With r2SCAN+rVV10, we obtain for Cd₂PI [R3m, #160] a directionally averaged hole effective mass (harmonic mean) of 0.162 m_e. Calculations on ilmenite cadmium metastannate [R3̄, #148] with rev-vdW-DF2 yield an atomic volume of 13.3 Å3/atom.